## LiScSiO<sub>4</sub> (space group Pnma)
r²SCAN+rVV10 results
crystal density: 3.23 g/cm^3
signed distance to the hull of all other phases (positive above): -16 meV atom⁻¹
E<sub>coh</sub> per atom: 6.40 eV/atom

## HoIr (space group Pm-3m)
r²SCAN results
crystal density: 15.27 g/cm^3
signed distance to the hull of all other phases (positive above): -22 meV atom⁻¹
DOS at the Fermi level: 0.27 per eV per atom

## Sr2CdSbP (space group Cmc21)
r²SCAN results
crystal density: 4.80 g/cm^3
signed distance to the hull of all other phases (positive above): 3 meV atom⁻¹
E<sub>coh</sub> per atom: 3.18 eV/atom

## SnGeSe<sub>2</sub> (space group Pmc2<sub>1</sub>)
optB86b-vdW results
crystal density: 5.77 g/cm^3
signed distance to the hull of all other phases (positive above): 7 meV atom⁻¹

## InSbSe (space group Pm)
rev-vdW-DF2 results
crystal density: 5.20 g/cm^3
signed distance to the hull of all other phases (positive above): 39 meV atom⁻¹

## CeIr3 (space group R-3m)
r²SCAN results
crystal density: 16.73 g/cm^3
signed distance to the hull of all other phases (positive above): -17 meV atom⁻¹
E<sub>coh</sub> per atom: 6.99 eV/atom
DOS at the Fermi level: 0.76 per eV per atom

## SiAsS (space group P-1)
optB86b-vdW results
crystal density: 3.25 g/cm^3
signed distance to the hull of all other phases (positive above): 58 meV atom⁻¹

## PbZn3Ni36O40 (space group P-1)
HSE results
crystal density: 7.01 g/cm^3
signed distance to the hull of all other phases (positive above): 51 meV atom⁻¹

## Bi<sub>2</sub>Sn<sub>3</sub>Se<sub>6</sub> (space group R-3m)
r²SCAN+rVV10 results
crystal density: 6.74 g/cm^3
signed distance to the hull of all other phases (positive above): 21 meV atom⁻¹
E<sub>coh</sub> per atom: 3.30 eV/atom
lab value: Bi2Sn3Se6 (cubic, Fm-3m): density = 6.5578 g/cm³ (calculated from X-ray cell)

## Al2SiTe (space group P-4m2)
r²SCAN+rVV10 results
crystal density: 3.32 g/cm^3
signed distance to the hull of all other phases (positive above): 49 meV atom⁻¹
E<sub>coh</sub> per atom: 3.87 eV/atom

## Ho<sub>4</sub>Pd<sub>4</sub>Ga<sub>16</sub>H (space group Cm), no spin
r²SCAN results
crystal density: 8.46 g/cm^3
DOS at the Fermi level: 0.25 per eV per atom

## LaPd<sub>5</sub> (space group P6/mmm)
r²SCAN results
crystal density: 10.06 g/cm^3
signed distance to the hull of all other phases (positive above): -36 meV atom⁻¹
E<sub>coh</sub> per atom: 4.66 eV/atom
DOS at the Fermi level: 1.00 per eV per atom

## CaZrGe<sub>2</sub>O<sub>7</sub> (space group C2)
r²SCAN results
crystal density: 4.37 g/cm^3
signed distance to the hull of all other phases (positive above): 5 meV atom⁻¹
E<sub>coh</sub> per atom: 5.90 eV/atom

## Pd<sub>2</sub>ZrSn (space group Fm-3m)
r²SCAN results
crystal density: 9.80 g/cm^3
signed distance to the hull of all other phases (positive above): 47 meV atom⁻¹
E<sub>coh</sub> per atom: 5.04 eV/atom
DOS at the Fermi level: 0.41 per eV per atom

## LaAuTl<sub>2</sub> (space group Cmcm)
r²SCAN+rVV10 results
crystal density: 12.12 g/cm^3
signed distance to the hull of all other phases (positive above): 56 meV atom⁻¹
E<sub>coh</sub> per atom: 3.68 eV/atom
DOS at the Fermi level: 0.44 per eV per atom

## Ni<sub>5</sub>Ir<sub>4</sub> (space group I4/mmm)
r²SCAN results
crystal density: 15.88 g/cm^3
signed distance to the hull of all other phases (positive above): 75 meV atom⁻¹
E<sub>coh</sub> per atom: 5.69 eV/atom
DOS at the Fermi level: 1.27 per eV per atom

## tetragonal perovskite barium titanate
r²SCAN results
crystal density: 5.97 g/cm^3
signed distance to the hull of all other phases (positive above): -39 meV atom⁻¹
E<sub>coh</sub> per atom: 6.46 eV/atom
lab value: density = 6.02 g/cm³ (300 K)

## Zr<sub>4</sub>GaP (space group P4/mcc)
r²SCAN+rVV10 results
crystal density: 6.72 g/cm^3
signed distance to the hull of all other phases (positive above): 26 meV atom⁻¹
E<sub>coh</sub> per atom: 5.97 eV/atom
DOS at the Fermi level: 0.53 per eV per atom

## ArRh<sub>34</sub>S<sub>30</sub> (space group Pm-3m), no spin
r²SCAN results
crystal density: 7.45 g/cm^3
E<sub>coh</sub> per atom: 4.68 eV/atom
DOS at the Fermi level: 0.351 per eV per atom

## Be<sub>26</sub>PdSe<sub>27</sub> (space group F-43m)
HSEsol results
crystal density: 4.48 g/cm^3
signed distance to the hull of all other phases (positive above): 43 meV atom⁻¹

## SnGe<sub>2</sub>Sb<sub>3</sub> (space group C2/m)
optB86b-vdW results
crystal density: 5.82 g/cm^3
signed distance to the hull of all other phases (positive above): 68 meV atom⁻¹
DOS at the Fermi level: 0.09 per eV per atom

## CaNb<sub>2</sub>Ir<sub>2</sub> (space group I4/mmm)
r²SCAN results
crystal density: 9.84 g/cm^3
signed distance to the hull of all other phases (positive above): -8 meV atom⁻¹
E<sub>coh</sub> per atom: 6.39 eV/atom
DOS at the Fermi level: 0.53 per eV per atom

## Li<sub>7</sub>Ti<sub>7</sub>Nb<sub>5</sub>O<sub>30</sub> (space group P3)
r²SCAN+rVV10 results
crystal density: 4.22 g/cm^3
signed distance to the hull of all other phases (positive above): 52 meV atom⁻¹
E<sub>coh</sub> per atom: 6.36 eV/atom

## Na32Mn7NbO32 (space group P1)
r²SCAN+U results
crystal density: 2.95 g/cm^3
signed distance to the hull of all other phases (positive above): 35 meV atom⁻¹